Computed values

Crystal & Space group & Case & Theory & Remark & Result \\
\hline
TiGeO₄ & P2₁/c & Sb_Ge defect & r2SCAN with HSE06 band edges & further charges may be stable & unpaired electrons (charge +1) 0.00; unpaired electrons (charge 0) 1 \\
SrCu2O2 & I41/amd & N on O's site & r2SCAN with HSE06 band edges & further charges may be stable & unpaired electrons (charge 0) 1; unpaired electrons (charge -1) 0.00 \\
Ag₂HfF₆ & P6̄2m & Sc_Hf defect & r2SCAN with HSE06 band edges & further charges may be stable & unpaired electrons (charge 0) 1; unpaired electrons (charge -1) 0.00 \\
AgBiCr2O8 & I-4 & Pb on Bi's site & r2SCAN with HSE06 band edges & By its imaginary polar vibration the perfect crystal would distort at 0 K, and these numbers are for the undistorted form & unpaired electrons (charge +1) 0.00; unpaired electrons (charge 0) 1; unpaired electrons (charge -1) 0.00 \\
geikielite (MgTiO₃) & R3̄ & Cl_O defect & r2SCAN with HSE06 band edges & further charges may be stable & unpaired electrons (charge +1) 0.00; unpaired electrons (charge 0) 1 \\
BaSr₂GaO₄F & I4/mcm & La_Ba defect & r2SCAN with HSE06 band edges & further charges may be stable & unpaired electrons (charge +1) 0.00; unpaired electrons (charge 0) 1 \\
double perovskite La₂MgPtO₆ & - & V_Pt defect & r2SCAN with HSE06 band edges & further charges may be stable & unpaired electrons (charge 0) 0.00; unpaired electrons (charge -3) 1; unpaired electrons (charge -4) 0.00 \\
CaSnO₃ & R3̄ & V_O defect & r2SCAN with HSE06 band edges & further charges may be stable & unpaired electrons (charge +2) 0.00; unpaired electrons (charge +1) 1; unpaired electrons (charge 0) 0.00 \\